First-principles data

gaseous Mg(OH)(OiPr) (name: hydroxo(isopropoxo)magnesium) was studied in ωB97X-D3(BJ), where its zero-point vibrational energy equals 3.009 eV.

the gas-phase dissociation ZnMe(nPr)⁺ → Zn(nPr) + CH3⁺ was studied in ωB97M-V//ωB97X-D3(BJ) (remark: not checked against measurements), where its ΔE of dissociation at 0 K equals 4.45 eV.